Formula	System	Theory	Remark	Result
AlN	Be_Al–Zr_Al complex, charge 0, atom: N with 1 Be at 1.84 Å, 2 Al at 1.87 Å and 1 Zr at 2.01 Å, 1.8 Å from the defect	PBEsol ΔSCF on r2SCAN geometries	such values missed their lab check	core-level N 1s binding-energy shift (relative to the perfect crystal) -0.36 eV
SiO2 with an underlying Si3N4 layer	N atom (bonded to 3 Si at 1.75 to 1.76 Å; 4.8 Å from the defect's centre; 5.0 Å into the amorphous Si3N4 from the other interface) at an N vacancy (charge -3; 6.2 Å into the amorphous Si3N4 from the interface) in a stack	PBEsol ΔSCF on HSE06 geometries	atoms' shifts narrowly missed their lab check; one small model of the interface; not converged with the cell's size	core-level N 1s binding-energy shift (relative to the mean line inside the amorphous Si3N4 without the defect) -1.04 eV; initial-state part of the N 1s shift (relative to the mean line inside the amorphous Si3N4 without the defect) -1.01 eV; final-state (screening) part of the N 1s shift (relative to the mean line inside the amorphous Si3N4 without the defect) -0.03 eV
bare amorphous InGaZnO4	N atom (in C2H6N; bonded to 2 C, and to Ga and In of the surface) of the adsorbed product of the step Hf(NMe2)3* → Hf(NMe2)2* + NMe2* (earlier: Hf(NMe2)4 dissociates at its bond to NMe2), coverage 0.86 per nm²	HSE06 ΔSCF on r2SCAN+rVV10 geometries	not checked against measurements; one small patch, and a learned potential made the glass; the product may have lower forms	core-level N 1s binding-energy shift (relative to N bonded to 2 C and Hf in gaseous Hf(NMe2)4) 2.09 eV
chlorinated α-Al2O3(0001) slab with a terminal Cl density of 5.1 nm⁻² and a bridging OH density of 5.1 nm⁻²	N atom (in C6H18N3Zr; bonded to 2 C and Zr; one of 2 alike) of the adsorbed product of the step O-H* + Zr(NMe2)4 → O-Zr(NMe2)3* + HNMe2, 0.73 nm⁻² coverage	r2SCAN ΔSCF on r2SCAN+rVV10 geometries	not checked against measurements; the product may have lower forms	core-level N 1s binding-energy shift (relative to N bonded to 2 C and Zr in gaseous Zr(NMe2)4) 2.07 eV; initial-state part of the N 1s shift (relative to N bonded to 2 C and Zr in gaseous Zr(NMe2)4) 3.01 eV; final-state (screening) part of the N 1s shift (relative to N bonded to 2 C and Zr in gaseous Zr(NMe2)4) -0.94 eV
clean TiN(100)	N atom (in C4H12HfN2; bonded to 2 C and Hf) of the adsorbed product of the step Hf(NMe2)3* → Hf(NMe2)2* + NMe2* (earlier: Hf(NMe2)4 dissociates at its bond to NMe2), 0.86 nm⁻² coverage	PBEsol ΔSCF on r2SCAN+rVV10 geometries	not checked against measurements; the program warned about the relaxation's electronic state; the product may have lower forms; the hole is probably overscreened in this small cell	core-level N 1s binding-energy shift (relative to N bonded to 2 C and Hf in gaseous Hf(NMe2)4, after adding the adsorbate-free surface's work function) -1.66 eV
hydroxylated monoclinic ZrO2(-111) surface (4.5 bridging OH/nm²)	N atom (in C12H29N3Ta; bonded to 2 C and Ta; N-C 1.46 to 1.47 Å, N-Ta 2.02 Å) of the adsorbed product of the step O-H* + Ta(NtBu)(NEt2)3 → O-Ta(NtBu)(NEt2)2* + HNEt2, 0.75 nm⁻² coverage	PBEsol ΔSCF on r2SCAN+rVV10 geometries	not checked against measurements; the product may have lower forms	core-level N 1s binding-energy shift (relative to N bonded to 2 C and Ta in gaseous Ta(NtBu)(NEt2)3) -0.49 eV
dimer-reconstructed Si0.5Ge0.5(100) bearing OH on Si and H on Ge in all dimers, in an alternating left-right pattern along the row	N atom (in C8H25N4Zr; bonded to 2 C and Zr; one of 3 alike) of reacted Zr(NMe2)4 (turned into C8H25N4Zr (with H from the slab, on O)), 0.82 nm⁻² coverage	HSE06 ΔSCF on r2SCAN+rVV10 geometries	not checked against measurements; one random arrangement of the alloy; other products may be lower	core-level N 1s binding-energy shift (relative to N bonded to 2 C and Zr in gaseous Zr(NMe2)4) -0.74 eV
hexagonal GaN	technetium substituting for gallium, charge 0, atom: N with 3 Ga at 1.94 to 1.95 Å and 1 Tc at 2.00 Å, 2.0 Å from the defect	HSE06 ΔSCF on r2SCAN geometries	such values missed their lab check	core-level N 1s binding-energy shift (relative to the perfect crystal) -0.08 eV
MgO	Ga_Mg–N_O complex, charge 0, atom: N with 1 Ga at 1.92 Å and 5 Mg at 2.09 to 2.13 Å, part of the defect	HSE06 ΔSCF on r2SCAN geometries	such values missed their lab check	core-level N 1s binding-energy shift (relative to N on O's site at charge -1) 1.37 eV
fluorinated monoclinic HfO2(001) surface with 7.6 bridging F atoms per nm²	N atom (bonded to 3 H, and to Hf of the surface; donating an H bond to O) of intact adsorbed NH3, 0.95 nm⁻² coverage	PBEsol ΔSCF on r2SCAN+rVV10 geometries	not checked against measurements; one of several forms of this termination; the surface is metastable, as it has a lower form	core-level N 1s binding-energy shift (relative to N bonded to 3 H in gaseous NH3) 0.66 eV
coherently strained Al0.25Ga0.75N on GaN(0001)	N atom (bonded to 4 Ga at 1.86 to 2.01 Å; 3.2 Å from the defect's centre; 4.2 Å into the GaN from the interface at the Ga face (0001) of GaN) at an N vacancy (charge +3; 4.2 Å into the GaN from the interface at the Ga face (0001) of GaN) in a stack	HSE06 ΔSCF	atoms' shifts narrowly missed their lab check; one small model of the interface; the alloy is an ordered stand-in	core-level N 1s binding-energy shift (relative to the mean line inside the GaN without the defect) 1.32 eV
β-Si3N4(0001) surface with 6.0 NH2 and 6.0 NH groups per nm²	N atom (in C2H10N3Si; bonded to 2 C and Si) of the adsorbed product of the step N-SiH(NMe2)2* + N2H4 → N-SiH(NMe2)(NHNH2)* + HNMe2 (earlier: SiH(NMe2)3 binds at N-H and loses NMe2 as HNMe2), 0.67 nm⁻² coverage	PBEsol ΔSCF on r2SCAN+rVV10 geometries	not checked against measurements; the product may have lower forms	core-level N 1s binding-energy shift (relative to N bonded to 2 C and Si in gaseous SiH(NMe2)3) -1.02 eV
SiO2 (amorphous, 4.1 surface F per nm²)	N atom (in C8H24MoN4; bonded to 2 C and Mo, and to Si of the surface) of reacted Mo(NMe2)4 (inserted into a surface Si-O bond), 0.69 nm⁻² coverage	PBEsol ΔSCF on r2SCAN+rVV10 geometries	not checked against measurements; one small patch, and a learned potential made the glass; the surface is metastable, as it has a lower form; other products may be lower	core-level N 1s binding-energy shift (relative to N bonded to 2 C and Mo in gaseous Mo(NMe2)4) 1.86 eV
diamond (C)	Mg_C–N_C complex, charge -1, atom: N with 3 C at 1.48 Å and 1 Mg at 1.81 Å, part of the defect	PBEsol ΔSCF on r2SCAN geometries	such values missed their lab check; one k-point can split like atoms by about 0.3 eV	core-level N 1s binding-energy shift (relative to N on C's site at charge +1) -3.75 eV